DFT results

Compound & Space group & System & Functional & Remark & Result \\
\hline
HfScTlSe4 & Pnma, #62 & - & r²SCAN & - & formation enthalpy -1.5 eV/atom \\
Mo6Ti30BaN39 & P-31m, #162 & - & PBEsol & - & density 5.88 g/cm³; signed distance to the hull of all other phases (positive above) 28 meV per atom; electronic DOS g(E_F) 0.37 per eV per atom \\
BiPt2Sm5 & I4/mcm, #140 & H interstitial defect & r²SCAN & 4f moments left out & binding energy of a single interstitial H atom 1.08 eV; ΔV_rel(H_i) 2.4 Å³; net spin moment change of the simulation cell after inserting one hydrogen atom 0.00 Bohr magnetons \\
B9C3N8 & C2/m, #12 & - & r²SCAN & - & density 2.15 g/cm³; signed distance to the hull of all other phases (positive above) 52 meV per atom; cohesive energy per atom 6.90 eV/atom \\